First-principles data

1. bare HfO2(-111) in the monoclinic phase, reaction Sn(NMe2)4 → Sn(NMe2)3* + NMe2* (dissociative adsorption), 1.31 nm² supercell: RPBE//r²SCAN+rVV10 (remark: r2SCAN+rVV10 missed its lab check on barriers; a higher saddle may lie on the way; a lower path may exist; crowded by its periodic images; the saddle covers only a later part of the step) transition-state energy relative to the adsorbed state 0.66 eV, energy of the transition state above the separated reactants 0.90 eV, overall barrier height, largest energy difference between any state and a later, higher one 0.90 eV
2. hydroxylated bixbyite In2O3(111) with 3.4 bridging OH/nm², reaction OH* + H2O2 → OOH* + H2O (surface group's replacement), 1.78 nm² supercell: r²SCAN+rVV10 (remark: not checked against measurements; a higher saddle may lie on the way; the barrier may be largely the molecule's release from another site; the saddle may be that of another motion) transition-state energy relative to the adsorbed state 0.43 eV, energy of the transition state above the separated reactants -1.09 eV, ΔE‡_rev (referenced to an intermediate) 0.14 eV, overall activation energy, largest rise from any state to a later one, with desorption included 1.11 eV
3. α-cristobalite SiO2(101) with single silanols (one OH per surface Si) at 4.9 per nm², reaction O-Cu(hfac)* + N2H4 → O-Cu(NHNH2)* + Hhfac (co-reactant's ligand exchange; following O-H* + Cu(hfac)2 → O-Cu(hfac)* + Hhfac; the grafted Cu is bonded to one O of the surface), 1.63 nm² supercell: HSE06-D3(BJ)//r²SCAN+rVV10 (remark: r2SCAN+rVV10 missed its lab check on barriers) transition-state energy relative to the adsorbed state 1.87 eV, energy of the transition state above the separated reactants 0.32 eV, E_b,rev referenced to the adsorbed products 0.06 eV, overall activation energy, largest rise from any state to a later one, with desorption included 1.92 eV
4. otherwise hydrogen-covered silicon (111) surface, reaction I* + H* → HI(g) (recombinative desorption) at two neighbouring top atoms (Ge-I and Ge-H), 1.15 nm² supercell: RPBE//r²SCAN+rVV10 (remark: r2SCAN+rVV10 missed its lab check on barriers; no saddle was found) E_act 2.22 eV
5. hydroxylated bixbyite Y2O3(111), with 3.1 bridging OH per nm², reaction OH* + MeOH → OMe* + H2O (surface group's replacement), 1.94 nm² cell: rev-vdW-DF2//r²SCAN+rVV10 (remark: not checked against measurements; the product isn't quite the equation's) transition-state energy above the adsorbed reactants 0.38 eV, ΔE_TS (vs. separated reactants) -0.69 eV, reverse activation barrier E_a,r with respect to the adsorbed products 0.32 eV, overall activation energy (maximum energy increase from any state to any later state, including desorption) 1.05 eV
6. amorphous Si3N4 surface bearing 4.3 fluorine atoms and 4.3 NH groups per square nanometer, etch step ClF3(g) → ClF2 (on a further N) + F (on the site's own Si), with none of the surface's bonds parted (the first reaction of ClF3 near the Si-N back bond of (*N)SiF3; once the site has reacted with 2 HF), site Si initially bonded to F (1.57 Å), F (1.58 Å), F (1.58 Å) and N (1.67 Å), 1.16 nm² cell: r²SCAN+rVV10 (remark: this method missed its lab check on barriers; another bond may react more easily; its edge-sharing tetrahedra may be unusually reactive; one patch of a glass that a learned potential made; one site of one small amorphous model; the surface is metastable, as it has a lower form) intrinsic activation barrier (referenced to the adsorbed reactants) 0.08 eV, ΔE_TS vs. isolated reactants -1.12 eV
7. bare TiN(100), reaction MgCp2 → Mg(C5H5)* + C5H5* (dissociative adsorption), 1.16 nm² cell: RPBE//r²SCAN+rVV10 (remark: r2SCAN+rVV10 missed its lab check on barriers; a higher saddle may lie on the way; a lower path may exist; a structure isn't fully relaxed; the saddle covers only a later part of the step; the saddle may be that of another motion) ΔE‡ (from the start of the path) 0.48 eV, energy of the transition state above the separated reactants 1.40 eV, overall barrier height, largest energy difference between any state and a later, higher one 1.40 eV
8. ZrF4(100) in the β phase, ligand transfer F* + Ga(NMe2)3 → NMe2* + GaF(NMe2)2, which hands NMe2 to a top Zr atom (originally bonded to 6 F), 1.54 nm² supercell: RPBE//r²SCAN+rVV10 (remark: r2SCAN+rVV10 missed its lab check on barriers; a lower path may exist) ΔE‡ relative to the adsorbed state 0.71 eV, ΔE_TS (relative to the separated reactants) 0.81 eV, reverse barrier height referenced to the adsorbed products 0.12 eV
9. otherwise clean Ge(001)-2×1, reaction AlCl2* → AlCl* + Cl* (decomposition of an adsorbed fragment; the group's Cl moves to a surface Ge atom that is bonded to its site, and its Al atom bonds to a surface Ge atom that is two bonds from its site) at neighbouring atoms of two dimers in one row (Ge-AlCl2 and Ge-Cl), 2.56 nm² cell: HSE06-D3(BJ)//r²SCAN+rVV10 (remark: r2SCAN+rVV10 missed its lab check on barriers; a higher saddle may lie on the way; a state with two lone dangling bonds may have a lower, spin-polarized form; the surface rearranged as it relaxed) E_act 1.25 eV, reverse reaction barrier 0.29 eV
10. hydroxylated α-Al2O3(0001) surface (15.3 bridging OH nm⁻²), reaction (O)2Al(OiPr)* + H2O → (O)2Al(OH)* + iPrOH (co-reactant's ligand exchange; following O-H* + AlMe2(OiPr) → O-AlMe(OiPr)* + CH4 and then O-H* + O-AlMe(OiPr)* → (O)2Al(OiPr)* + CH4; the grafted Al is bonded to two O and one OH of the surface), 1.37 nm² supercell: r²SCAN+rVV10 (remark: this method missed its lab check on barriers) transition-state energy relative to the adsorbed state 0.81 eV, energy of the transition state above the separated reactants 0.02 eV, E_b,rev referenced to the adsorbed products 0.08 eV, overall activation energy, largest rise from any state to a later one, with desorption included 0.92 eV
11. GaN(0001) with every outermost Ga singly capped (OH:H2O = 3:1), etch step *Ga + *OH + HF(g) + H2O(g) → *Ga-F + H2O(g) + H2O(g) (HF turning OH into H2O, with H2O as the proton's relay), 1.05 nm² supercell: HSE06-D3(BJ)//r²SCAN+rVV10 (remark: not checked against measurements; a barrierless path may exist; a lower path may exist; other bonds change too; the polar slab has an unscreened field; the surface is metastable, as it has a lower form) ΔE‡ relative to the adsorbed state 0.61 eV
12. (-111) surface of HfF4, ligand transfer F* + HCl → Cl* + HF, which hands Cl to a top Hf atom (originally bonded to 6 F), 1.78 nm² supercell: RPBE//r²SCAN+rVV10 (remark: r2SCAN+rVV10 missed its lab check on barriers; the barrier may be largely the molecule's release from another site) ΔE‡ relative to the adsorbed state -0.01 eV, ΔE_TS (relative to the separated reactants) 0.45 eV, reverse barrier height referenced to the adsorbed products 0.07 eV
13. amorphous As2Se3 network, reaction As-As + HF → As-F + H-As of one molecule with one As-As bond, at the bond with the lowest-energy activated complex found: r²SCAN+rVV10 (remark: barely checked against measurements; a learned potential made the glass; probably about 0.2 eV too low, to judge by coupled cluster on molecules) activation energy E_a from the lowest-energy pre-reaction state at the bond 1.22 eV
14. clean (110) facet of In0.5Ga0.5As, etch step *GaCl + HCl(g) → *GaCl-Cl + H (on 1 As), where Cl is shared with In (HCl splitting its H-Cl bond; once the site has reacted with 1 HCl), cell area 1.46 nm²: rev-vdW-DF2//r²SCAN+rVV10 (remark: not checked against measurements; a barrierless path may exist; the alloy is an ordered stand-in; the molecule first splits at other atoms) activation energy relative to an intermediate 0.45 eV, ΔE_TS vs. isolated reactants -0.35 eV, activation energy E_a of the reverse reaction from an intermediate 0.40 eV
15. Si2N2O (amorphous, surface groups per nm²: 1.7 NH2, 3.4 OH, 3.4 NH), etch step (*N)(*O)2SiF + HCl(g) → (*N)(*O)SiClF + *OH (HCl breaking the Si-O back bond), at the reacting Si, whose initial neighbours F, O, O and N sit at 1.59, 1.62, 1.62 and 1.70 Å, with cleavage of the 1.62 Å bond, lateral cell area 1.18 nm²: HSE06-D3(BJ)//r²SCAN+rVV10 (remark: r2SCAN+rVV10 missed its lab check on barriers; a proton is already shared or passed in the adsorbed state; its edge-sharing tetrahedra may be unusually reactive; one patch of a glass that a learned potential made; one site of one small amorphous model; the surface is metastable, as it has a lower form) intrinsic activation barrier (referenced to the adsorbed reactants) 1.33 eV
16. otherwise H-covered Si(001)-2×1 with rebonded SB steps, reaction SiH2Br2(g) → SiH2Br* + Br* (dissociative adsorption) at two neighbouring rebonded atoms at a step's foot (bare Si and bare Si), 4.73 nm² cell: rev-vdW-DF2//r²SCAN+rVV10 (remark: r2SCAN+rVV10 missed its lab check on barriers; a lower path may exist) transition-state energy relative to the adsorbed state 0.03 eV, energy of the transition state above the separated reactants -0.59 eV, reverse reaction barrier 2.13 eV, overall barrier height, largest energy difference between any state and a later, higher one 0.03 eV
17. α-AlF3(01-12) plus one AlF3 unit, ligand transfer F* + SiI(CH3)3 → I* + SiF(CH3)3, which hands I to the added Al atom (originally bonded to 5 F), 1.92 nm² supercell: r²SCAN+rVV10 (remark: this method missed its lab check on barriers; a higher saddle may lie on the way; a lower path may exist; the barrier may be largely the molecule's release from another site) ΔE‡ relative to the adsorbed state 1.78 eV, ΔE_TS (relative to the separated reactants) 0.76 eV, reverse barrier height referenced to the adsorbed products 1.45 eV
18. otherwise bare β2(2×4)-reconstructed InAs(001) surface, reaction AsH2C(CH3)3(g) + Cl* → AsHC(CH3)3* + HCl(g) (exchange with a surface group; the molecule's H atom bonds to the surface group's Cl atom, and the rest of the molecule stays on the surface) at a surface In atom at the trench's edge, neighbouring As atom carrying H, lateral cell area 2.96 nm²: RPBE//r²SCAN+rVV10 (remark: not checked against measurements; a lower path may exist; the saddle may be that of another motion) transition-state energy relative to the adsorbed state 1.29 eV, energy of the transition state above the separated reactants 1.22 eV, E_b,rev referenced to the adsorbed products 0.01 eV, overall activation energy, largest rise from any state to a later one, with desorption included 1.35 eV
19. clean (100) facet of MgO, etch step SF4(g) → F (on 1 Mg) + SF3 (on 2 Mg and 1 O), with the surface's Mg-O parted (SF4 breaking its S-F bond), cell area 1.41 nm²: RPBE//r²SCAN+rVV10 (remark: not checked against measurements; a barrierless path may exist; the path starts from an adduct; the saddle covers only a later part of the step) intrinsic activation barrier (referenced to the adsorbed reactants) 0.54 eV, ΔE_TS vs. isolated reactants 0.17 eV
20. clean Co(0001), reaction Ni(CO)4 → Ni(CO)3* + CO* (dissociative adsorption), 0.84 nm² supercell: rev-vdW-DF2//r²SCAN+rVV10 (remark: r2SCAN+rVV10 missed its lab check on barriers) transition-state energy relative to the adsorbed state 0.01 eV, energy of the transition state above the separated reactants -2.88 eV, reverse reaction barrier 0.29 eV
21. H-passivated Ge(001)-(2×1), reaction Si2H6(g) + H* → Si2H5* + H2(g) (exchange with a surface group; the molecule's Si atom gives one of its own H atoms to the leaving group, and takes the surface's) at a surface Sn atom next to Ge, 2.56 nm² supercell: HSE06-D3(BJ)//r²SCAN+rVV10 (remark: not checked against measurements) transition-state energy relative to the adsorbed state 2.24 eV, energy of the transition state above the separated reactants 1.70 eV, E_b,rev referenced to the adsorbed products 2.49 eV, overall activation energy, largest rise from any state to a later one, with desorption included 2.24 eV
22. LaF3(0001), ligand transfer F* + Zn(acac)2 → acac* + ZnF(acac), which hands acac to a top La atom (originally bonded to 9 F), 1.33 nm² cell: rev-vdW-DF2//r²SCAN+rVV10 (remark: r2SCAN+rVV10 missed its lab check on barriers; a higher saddle may lie on the way; a lower path may exist) ΔE‡ relative to the adsorbed state 0.97 eV, ΔE_TS (relative to the separated reactants) -0.58 eV, reverse barrier height referenced to the adsorbed products 0.19 eV, overall energy barrier, desorption included (largest energy rise from any state to any later state) 2.28 eV
23. pristine AlAs(110), reaction GaCl3(g) → GaCl2* + Cl* (dissociative adsorption; GaCl2 goes to the As atom and Cl to the Al atom) at two bonded surface atoms (bare Al and bare As), cell area 1.36 nm²: RPBE//r²SCAN+rVV10 (remark: r2SCAN+rVV10 missed its lab check on barriers; the saddle may be that of another motion) transition-state energy above the adsorbed reactants 0.43 eV, ΔE_TS (vs. separated reactants) -1.01 eV
24. clean Ru(10-10), etch step SF6(g) → 2 F (each on 2 Ru) + SF4 (on 1 Ru), where the SF4 is held only through its F, with no bond from its S to the surface (SF6 breaking its S-F bond), 0.92 nm² supercell: rev-vdW-DF2//r²SCAN+rVV10 (remark: not checked against measurements; its electronic state is in doubt; r2SCAN+rVV10's magnetism here may be an artefact) ΔE‡ relative to the adsorbed state -0.08 eV, ΔE_TS (relative to the separated reactants) -0.28 eV, E_a,rev 3.11 eV, maximum energy climb along the reaction path, from any state to a later one 0.00 eV
25. hexacoordinate site on the (100) face of ScF3, ligand transfer F* + Hacac → acac* + HF, which hands acac to a top Sc atom (originally bonded to 6 F), 1.62 nm² supercell: ωB97M-V//r²SCAN+rVV10 (remark: r2SCAN+rVV10 missed its lab check on barriers; a higher saddle may lie on the way; a lower path may exist; the barrier may be largely the molecule's release from another site; the saddle covers only part of the step) ΔE‡ relative to the adsorbed state 0.72 eV, ΔE_TS (relative to the separated reactants) -1.21 eV, reverse barrier height referenced to the adsorbed products 0.09 eV
26. (110) surface of CuCl, ligand transfer Cl* + Sn(acac)2 → acac* + SnCl(acac), which hands acac to a top Cu atom (originally bonded to 3 Cl), 1.60 nm² supercell: r²SCAN+rVV10 (remark: this method missed its lab check on barriers; a higher saddle may lie on the way; a lower path may exist; the saddle may be that of another motion; the whole slab distorted, so it may not be the real surface) ΔE‡ relative to the adsorbed state 1.58 eV, ΔE_TS (relative to the separated reactants) 0.17 eV, reverse barrier height referenced to the adsorbed products 0.77 eV
27. a-Ta2O5 (4.7 OH/nm²), reaction O-TiCl3* + H2O → O-TiCl2(OH)* + HCl (co-reactant's ligand exchange; following O-H* + TiCl4 → O-TiCl3* + HCl; the grafted Ti is bonded to two O and one OH of the surface), cell area 1.27 nm²: HSE06-D3(BJ)//r²SCAN+rVV10 (remark: r2SCAN+rVV10 missed its lab check on barriers; a higher saddle may lie on the way; one patch of a glass that a learned potential made; the barrier may be largely the molecule's release from another site) transition-state energy above the adsorbed reactants 0.97 eV, ΔE_TS (vs. separated reactants) 0.09 eV, barrier for the reverse step from an intermediate 0.49 eV, overall activation energy (maximum energy increase from any state to any later state, including desorption) 1.19 eV
28. fluorinated (10-10) facet of wurtzite-phase ZnO carrying 11.9 F per square nanometre, ligand transfer F* + BFCl2 → Cl* + BF2Cl, which hands Cl to a top Zn atom (originally bonded to 4 F and 1 O), 1.34 nm² supercell: rev-vdW-DF2//r²SCAN+rVV10 (remark: r2SCAN+rVV10 missed its lab check on barriers; a barrierless path may exist; the surface is metastable, as it has a lower form) ΔE‡ relative to the adsorbed state 0.02 eV, ΔE_TS (relative to the separated reactants) -0.84 eV, reverse barrier height referenced to the adsorbed products 0.99 eV, overall energy barrier, desorption included (largest energy rise from any state to any later state) 0.72 eV
29. AlN (10-10) surface, otherwise clean, reaction H2(g) + C2H5* → H* + C2H6(g) (exchange with a surface group; the molecule's H atom bonds to the surface group's C atom, and the rest of the molecule stays on the surface) at a surface Al atom, neighbouring N atom carrying H, lateral cell area 1.23 nm²: RPBE//r²SCAN+rVV10 (remark: not checked against measurements) transition-state energy relative to the adsorbed state 0.80 eV, energy of the transition state above the separated reactants 0.74 eV, E_b,rev referenced to the adsorbed products 1.20 eV
30. amorphous MgAl2O4 network, reaction Al-O + HF → Al-F + H-O of one molecule with one Al-O bond, at the bond with the lowest-energy activated complex found: PBE0-D3(BJ) on r²SCAN+rVV10 geometries (remark: barely checked against measurements; a learned potential made the glass; probably about 0.2 eV too low, to judge by coupled cluster on molecules; the search is unsure in glasses with a metal; the molecule may have easier ways to react; the attacked bond doesn't fully break; a higher saddle may lie on the way; includes the molecule's move from another atom, where it may react more easily) activation energy E_a from the lowest-energy pre-reaction state at the bond 0.11 eV
31. bare Ir(111), reaction CCTBA → CO* + C11H10Co2O5* (dissociative adsorption), 1.02 nm² cell: r²SCAN+rVV10 (remark: this method missed its lab check on barriers; the saddle may be that of another motion) transition-state energy relative to the adsorbed state 0.22 eV, energy of the transition state above the separated reactants -0.68 eV, reverse reaction barrier 2.87 eV, overall barrier height, largest energy difference between any state and a later, higher one 0.22 eV